{"compound": "orthorhombic Ti3C2N", "space_group": "No. 71", "system": "at a pressure of 6 GPa", "method": "r²SCAN", "DOS near EF (about ±0.2 eV) [states/eV per atom]": 0.242}